Computed values

formula & symmetry & system & theory & result \\
\hline
Mn2C & Pnnm & +1.6% uniaxial strain along [010] & WC & energy difference ΔE with respect to the unstrained lattice 1.409 meV atom⁻¹; axial stress under uniaxial loading (tensile positive) 3.258 GPa \\
epsilon-InSe & - & ε_[11$\bar{2}$0] = +1.2%, uniaxial & rev-vdW-DF2 & energy difference ΔE with respect to the unstrained lattice 0.660 meV atom⁻¹; axial stress under uniaxial loading (tensile positive) 0.599 GPa \\
InVO$_4$ & I4$_1$/a & shear strain of +3% between the [100] and [001] directions & DFT-r2SCAN & energy difference ΔE with respect to the unstrained lattice 1.057 meV atom⁻¹; shear stress component 1.013 GPa \\
TaNb$_2$Ni$_2$Al$_7$ & Cm & +3% uniaxial deformation along [010], cell otherwise fixed & PET-OMat-S (machine-learned potential) & energy difference ΔE with respect to the unstrained lattice 11.29 meV atom⁻¹; axial stress under uniaxial loading (tensile positive) 7.561 GPa \\
rhombohedral Bi$_2$Se$_3$ & - & ε_[1$\bar{1}$00] = +1.5%, uniaxial & rev-vdW-DF2 & energy difference ΔE with respect to the unstrained lattice 1.171 meV atom⁻¹; axial stress under uniaxial loading (tensile positive) 0.886 GPa \\
wadsleyite (Mg$_2$SiO$_4$) & - & +3.6% biaxial strain parallel to (001), zero out-of-plane strain & rigid-ion Morse (force field) & energy difference ΔE with respect to the unstrained lattice 28.46 meV atom⁻¹; average in-plane stress (tensile positive) 11.42 GPa \\
NiCu$_3$Ru$_5$ & Imm2 & (001) plane strained biaxially by -0.5% & MACE-MPA-0 (machine-learned potential) & energy difference ΔE with respect to the unstrained lattice 0.833 meV atom⁻¹; average in-plane stress (tensile positive) -2.100 GPa \\
HfZrTi$_2$Si$_8$ & Pm & (100) plane strained biaxially by +0.8% & SevenNet-l3i5 (machine-learned potential) & energy difference ΔE with respect to the unstrained lattice 1.190 meV atom⁻¹; average in-plane stress (tensile positive) 1.528 GPa \\
WMo3Se8 & P-6m2 & -3% biaxial strain in the (0001) plane, other dimensions held & MACE-MPA-0+D3(BJ) (machine-learned potential) & energy difference ΔE with respect to the unstrained lattice 27.88 meV atom⁻¹; average in-plane stress (tensile positive) -7.805 GPa \\
BiNbO4 & C2/c & -0.75% biaxial strain in the (010) plane & SevenNet-l3i5 (machine-learned potential) & energy difference ΔE with respect to the unstrained lattice 1.105 meV atom⁻¹; average in-plane stress (tensile positive) -1.738 GPa \\
laitakarite (Bi$_4$Se$_3$) & - & ε_[0001] = +2.4%, uniaxial & vdW-DF3-opt2 & energy difference ΔE with respect to the unstrained lattice 1.293 meV atom⁻¹; axial stress under uniaxial loading (tensile positive) 0.668 GPa \\
Ga$_2$S$_2$Te & I4$_1$md & (110) plane strained biaxially by -3% & SevenNet-0 (machine-learned potential) & energy difference ΔE with respect to the unstrained lattice 5.410 meV atom⁻¹; average in-plane stress (tensile positive) -1.116 GPa \\